{"compound": "Al(CH3CH(CH2)CH3)F* → Al(CH3CH(CH2)CH3)* + F* on the Al/Rh-terminated RhAl(110) surface", "method": "rev-vdW-DF2", "length of the breaking Al-F bond in the transition state [Å]": 2.60, "magnitude of the imaginary frequency at the transition state in the rigid-slab approximation [1/cm]": 121, "net Bader charge of the adsorbate at the transition state [e]": 0.16, "ΔE_ZPE‡ for the forward reaction [eV]": -0.01}
{"compound": "surface decomposition of Al(CH3)3F* to Al(CH3)3* + F* on the Al termination of RuAl(100)", "method": "rev-vdW-DF2", "length of the breaking Al-F bond in the transition state [Å]": 3.36, "magnitude of the imaginary frequency at the transition state in the rigid-slab approximation [1/cm]": 73, "net Bader charge of the adsorbate at the transition state [e]": -1.25, "ΔE_ZPE‡ for the forward reaction [eV]": -0.02}